First-principles data

With r²SCAN, we obtain for C₂H₈CdN₂O₄Te₂ in P2₁/c (at 8 GPa) a calculated min. direct gap of 2.357 eV.